First-principles data

Crystal, Space group, Case, Method, Result
orthorhombic NbY3O7, Cmcm, "+2.4% equibiaxial strain in (001), other strain components zero", PBE0, calculated min. direct gap 5.369 eV
monoclinic Cu2UP2O10, C2/m, +1% equibiaxial strain in (010), DFT-HSE06, total magnetic moment per atom 0.00 μ_B/atom
rhombohedral In7As4Sb3, R3, -, SevenNet-l3i5 (machine-learned potential), G_VRH 16.65 GPa; E_Hill 44.11 GPa; C11 66.09 GPa; C12 31.01 GPa; C13 28.40 GPa; C33 68.43 GPa
tetragonal MnNaCsCl4Br2, I-4m2, -, DFT-HSE06, maximum spin magnetic moment on a single atom 3.395 Bohr magnetons
C15 Co2Ta, -, -, DFT-r2SCAN, DOS within ~0.2 eV of E_F 0.779 states/eV per atom; DOS spin polarization near E_F 24.35 %; maximum spin magnetic moment on a single atom 1.503 Bohr magnetons
Ti6IrBi, Pm-3, at 6 GPa, DFT-r2SCAN, atomic volume 16.3 Å3/atom
cubic Mo3Zr, Fm-3m, -, DFT-r2SCAN, C44 43.63 GPa; isotropic Poisson ratio (VRH) 0.365; longitudinal sound speed in the polycrystalline material 5.643 km/s; isotropic aggregate V_S 2.599 km/s; θ_D^el 340.2 K
tetragonal MnNi3La2Ge4, P-4m2, -, DFT-PBEsol, E_f -0.67 eV per atom